With HSE06, we obtain for a pair made of a lattice vacancy and substitutional N in diamond-cubic Ge (Fd-3m, No. 227) a net spin moment (charge 0) of 1 μB, a net spin moment (charge -2) of 1 μB and a net spin moment (charge -3) of 0 μB. With HSE06, we obtain for a pair made of a Nb-on-Zr substitution and a C-on-O substitution in m-ZrO2 (remark: the host may rearrange around C_O–Nb_Zr(+5); C_O–Nb_Zr(+5) may not be converged) a net spin moment (charge +5) of 0 μB. With HSE06, we obtain for a pair made of a N-on-O antisite and a B-on-Si substitution in sinoite (Si2N2O) (remark: another spin is within 0.1 eV) a net spin moment (charge +2) of 0 μB. With HSE06, we obtain for a pair made of an In-on-Ga substitution and a Ge-on-Ga substitution in alpha-GaN a net spin moment (charge +1) of 0 μB.